Calculated properties

| Crystal | Space group | System | Functional | Result |
|---|---|---|---|---|
| ZrHf<sub>3</sub>N<sub>3</sub> | R3m | (11-20) facet, film thickness 8.0 Å | hybrid DFT (HSE06) | density of states within about 0.2 eV of the Fermi level 0.311 states/eV per atom |
| AuSrAs | P-6m2 | (11-20) facet, film thickness 4.4 Å | DFT (r2SCAN) | electron affinity 2.9 eV |
| chalcopyrite ZnGeAs2 | I-42d | Ni substituting for Zn, 25% Ni | DFT (r2SCAN) | lattice constant a 5.622 Å; lattice constant c 11.14 Å; change in volume per atom -2.312 % |
| Ga<sub>9</sub>Sr<sub>5</sub> | R-3m | K<sub>Sr</sub> center (16-fold site), on 1 of 10 sublattice sites | DFT (r2SCAN) | lattice constant a 5.785 Å; lattice constant c 34.64 Å; mean distance from the doped site to its 16 nearest neighbours 3.399 Å; change in volume per atom 0.260 % |